Calculations on the gas-phase protolysis CoCp(CO)2 + HCOOH → Co(HCOO)(CO)2 + CpH with CCSD(T)//ωB97X-D3(BJ) (remark: the same calculation in ωB97M-V missed its lab check on transition metals' reaction enthalpies) yield a heat of reaction ΔH at 298 K of 130.1 kJ/mol.

With ωB97M-V/SMD//B3LYP-D4 with no outer waters, we obtain for aqueous [SbCl2(OH)4]⁻ (octahedral, singlet) an IAO charge on Sb of 2.15 e, a ⟨q$_{IAO}$⟩ of the Cl ligands of -0.52 e, an average OH ligand charge (IAO) of -0.53 e and an IAO partial charge of the most positively charged hydrogen atom of 0.401 e.

With ωB97M(2)//PBE0-D3(BJ), we obtain for the gas-phase reaction BBr3(OMe2) → BBr3 + Me2O (remark: this method missed its lab check) a DH_298 (bond dissociation enthalpy) of 61.7 kJ/mol.

With rev-vdW-DF2//r²SCAN+rVV10, we obtain for SiMe3(NEt2) adsorbed on hydroxylated anatase TiO2(001), with 4.7 terminal OH per nm² (coverage 0.78 per nm², reacted: SiC7H20N (with H from the surface, unbound)) (remark: not checked against measurements; the real surface's reconstruction is left out; other products may be lower) a reactive adsorption energy relative to the gas-phase molecule (negative = exothermic) of -1.22 eV.

Calculations on the gas-phase dissociative electron attachment e⁻ + GaH2(NMe3) → GaH2⁻ + NMe3 with PBE0-D3(BJ)//ωB97X-D3(BJ) (remark: not checked against measurements) yield a thermodynamic threshold energy at 0 K of -0.21 eV.

Calculations on one impact of a neutral 25 eV Ar atom on initially clean buckled-dimer Si(100)-p(2×2) with 13.5 F atoms added per nm² (incident along the normal, aimed at a point 0.1 Å from the middle of the widest gap between the top atoms, on a line that passes 1.44 Å from F 0.5 Å below the top and 0.89 Å from Si 3.5 Å below the top, slab at 0 K) with PBEsol on r²SCAN geometries (remark: not checked against measurements; a longer run might end differently; one trajectory, not a mean) yield a ΔE from the pre-impact slab and free projectile to the relaxed slab and everything that left it, at rest of 1.92 eV.

With r²SCAN-D4//ωB97X-D3(BJ), we obtain for the gas-phase dissociative ionization e⁻ + SnH2(NHMe2) → SnH(NHMe2)⁺ + H + 2 e⁻ (remark: not checked against measurements) a thermodynamic threshold energy at 0 K of 8.74 eV.

With ωB97M-V//ωB97X-D3(BJ), we obtain for gaseous GeHF3 (name: trifluorogermane) a vertical IP of 14.24 eV.

With transition-state theory with Eckart tunneling on PW6B95-D3(BJ)//ωB97X-D3(BJ), we obtain for MoO$_{2}$Br$_{2}$ + N$_{2}$H$_{4}$ → MoO(NH$_{2}$NH)(OH)Br$_{2}$ (addition, gas phase) (remark: not checked against measurements; may be far slower at low pressure) a log10(k$_{∞}$/cm³ molecule⁻¹ s⁻¹) at 100 °C of -22.6, a log10(k$_{∞}$/cm³ molecule⁻¹ s⁻¹) at 200 °C of -21.1, a log10(k$_{∞}$/cm³ molecule⁻¹ s⁻¹) at 300 °C of -20.1 and a log10(k$_{∞}$/cm³ molecule⁻¹ s⁻¹) at 400 °C of -19.3.

Calculations on the surface reaction Ta(NH$_{3}$)Cl$_{5}$(ads) → Ta(HCl)(NH$_{2}$)Cl$_{4}$(ads) on N-terminated ε-TaN(10-11) with optB88-vdW//rev-vdW-DF2 (remark: the same calculation in rev-vdW-DF2 missed its lab check; only an estimate, as no saddle converged; the top lies below the separated reactants or products) yield an activation barrier relative to the adsorbed reactant of 2.00 eV.

Calculations on a Zn atom (bonded to 5 O at 1.99 to 2.14 Å) in amorphous In-Ga-Zn oxide (In:Ga:Zn = 4:2:3) (defect-free, quenched sample 1) with r²SCAN (remark: such values missed their lab check; a learned potential made the glass) yield a ⁶⁷Zn NQCC (C_Q) of -10.0 MHz and an asymmetry η$_{Q}$ of the quadrupole coupling tensor of 0.88.

With PBEsol, we obtain for a 4-atom Pd cluster on Mo(110) (lowest form found, unreacted with the surface) (remark: the same calculation in r2SCAN+rVV10 missed its lab check) a cluster binding energy per atom vs. separated adatoms on the surface (positive = bound) of 0.14 eV, an energy required to detach a single atom from the cluster onto the bare surface as an isolated adatom of 0.22 eV, a formation energy per atom relative to the bulk metal of -0.51 eV, an average energy per atom needed to remove all atoms of the cluster from the surface to vacuum as free atoms of 4.96 eV and a splitting energy into 2-atom + 2-atom adsorbed clusters of 0.29 eV.